DFT results

c-BN, H_i-Mg_B pair, charge -1, spin 1/2, about C3v symmetry, nucleus: N with 3 B at 1.50 to 1.51 Å and 1 Mg at 1.85 Å, 2.0 Å from the atom with the most spin, mean of 3 alike by HSE06 (remark: this charge is never the stable one) -> smallest-magnitude principal value of the ¹⁴N hyperfine tensor 12.0 MHz, ¹⁴N principal hyperfine coupling constant (middle by magnitude) 12.1 MHz, largest-magnitude principal value of the ¹⁴N hyperfine tensor 21.0 MHz, core-polarization contribution to the ¹⁴N isotropic hyperfine coupling constant -2.42 MHz